Calculated properties

Within r2SCAN+rVV10, a single HCl molecule on free-standing monolayer hexagonal BN with a four-ring, pyrene-like nanopore of 16 missing atoms, rimmed by 10 atoms each with one H (relaxed defect asymmetric between its two sides, one designated the upper) (remark: r2SCAN+rVV10 missed its lab check on the few such cases measured) is found to have an adsorption energy in the physisorption well on the upper side, negative if bound of -0.257 eV.